According to r²SCAN, HfRh6Al5 (#65) has a hafnium electric field gradient (V_zz) of 1.11 ×10²¹ V/m², a Hf-site field-gradient asymmetry parameter of 0.12, an absolute value of eQV_zz/h at the hafnium nucleus of 90.1 MHz and a position of the highest-frequency peak in the hafnium NQR spectrum of 19.3 MHz.